DFT results

PBEsol run on PbZnSe₂ (space group R-3m), -3.6% (0001) biaxial strain finished: unit cell dimension a = 3.843 Å, c lattice constant = 20.72 Å, density ρ = 8.094 g cm⁻³, ⟨d_NN⟩ = 2.727 Å, smallest first-neighbour distance of selenium = 2.632 Å, maximum distance from Se to its first-shell neighbors = 3.012 Å
PBEsol run on vanadium nitride (space group P6₃/mmc), -0.5% (0001) biaxial strain finished: unit cell dimension a = 2.729 Å, c lattice constant = 5.116 Å, density ρ = 6.535 g cm⁻³, ⟨d_NN⟩ = 2.030 Å, smallest first-neighbour distance of vanadium = 2.030 Å, maximum distance from V to its first-shell neighbors = 2.030 Å [measured: unstrained VN (cubic, Fm-3m): density 6.11 g/cm³]
r2SCAN run on ScLuO₃ (space group R32) finished: unit cell dimension a = 5.507 Å, c lattice constant = 14.55 Å, density ρ = 6.985 g cm⁻³, ⟨d_NN⟩ = 2.133 Å
PBE run on Mn₃Fe₂RuAs₃ (space group Amm2), uniaxial [100] strain of +0.8% finished: unit cell dimension a = 3.490 Å, b = 10.97 Å, c lattice constant = 6.448 Å, density ρ = 8.100 g cm⁻³, ⟨d_NN⟩ = 2.442 Å, smallest first-neighbour distance of manganese = 2.509 Å
PBE+U run on CaV₂P₄O₁₄ (space group P-1) finished: unit cell dimension a = 4.873 Å, b = 7.116 Å, c lattice constant = 7.996 Å
PBEsol run on ZrTiSe4 (space group P-4m2), at 0.5 GPa finished: unit cell dimension a = 4.491 Å, c lattice constant = 6.492 Å, density ρ = 5.771 g cm⁻³, ⟨d_NN⟩ = 2.610 Å
PBE run on PtNiGeSi (space group P2₁/m) finished: unit cell dimension a = 5.481 Å, b = 3.552 Å, c lattice constant = 5.995 Å, density ρ = 10.09 g cm⁻³, ⟨d_NN⟩ = 2.361 Å, β (conventional cell) = 90.20 degrees
PBE+D3(BJ) run on Ga2TeSe (space group R3m), -1.5% biaxial strain in the (0001) plane finished: unit cell dimension a = 3.879 Å, c lattice constant = 24.53 Å, density ρ = 5.393 g cm⁻³, ⟨d_NN⟩ = 2.503 Å, smallest first-neighbour distance of selenium = 2.512 Å, maximum distance from Se to its first-shell neighbors = 2.512 Å
PBE run on GeSi₅ (space group Imm2) finished: unit cell dimension a = 3.897 Å, b = 11.69 Å, c lattice constant = 5.510 Å, density ρ = 2.820 g cm⁻³, ⟨d_NN⟩ = 2.374 Å
PBE run on Ca₂V₂O₅ (space group Pbam), uniaxial [100] strain of -1.2% (remark: not the ground state) finished: unit cell dimension a = 5.234 Å, b = 10.49 Å, c lattice constant = 3.896 Å, density ρ = 4.067 g cm⁻³, ⟨d_NN⟩ = 2.027 Å, smallest first-neighbour distance of oxygen = 1.925 Å
PBE run on rock-salt ZrC (space group Fm-3m) finished: unit cell dimension a = 4.711 Å, density ρ = 6.560 g cm⁻³, ⟨d_NN⟩ = 2.355 Å, smallest first-neighbour distance of carbon = 2.355 Å, maximum distance from C to its first-shell neighbors = 2.355 Å [measured: a = 4.7 Å, density 6730 kg/m³]
PBEsol run on CdZnO2 (space group P3m1), -1.5% uniaxial strain along [0001] finished: unit cell dimension a = 3.407 Å, c lattice constant = 16.62 Å, density ρ = 6.255 g cm⁻³, ⟨d_NN⟩ = 2.044 Å, smallest first-neighbour distance of zinc = 1.941 Å, maximum distance from Zn to its first-shell neighbors = 2.036 Å
PBEsol run on Pt₂ZnSn (space group F-43m), at p = 8 GPa finished: unit cell dimension a = 6.295 Å, density ρ = 15.29 g cm⁻³, ⟨d_NN⟩ = 2.726 Å, smallest first-neighbour distance of tin = 2.726 Å, maximum distance from Sn to its first-shell neighbors = 2.726 Å, volume strain ε_V = -4.327 %
PBE run on ordered CoSi₀.₅Ge₀.₅ (space group Pmc2₁), uniaxial [100] strain of -1.6% finished: unit cell dimension a = 2.996 Å, b = 6.111 Å, c lattice constant = 5.403 Å, density ρ = 7.338 g cm⁻³, ⟨d_NN⟩ = 2.309 Å, smallest first-neighbour distance of germanium = 2.334 Å
PBEsol run on ordered Ta₁.₅Nb₁.₅Ga (space group Pmm2) finished: unit cell dimension a = 5.068 Å, b = 5.182 Å, c lattice constant = 5.126 Å, density ρ = 11.86 g cm⁻³, ⟨d_NN⟩ = 2.612 Å
PBE run on Hf2TiCrN4 (space group P2/m) finished: unit cell dimension a = 5.255 Å, b = 3.140 Å, c lattice constant = 5.398 Å, density ρ = 10.19 g cm⁻³, ⟨d_NN⟩ = 2.171 Å, β (conventional cell) = 110.2 degrees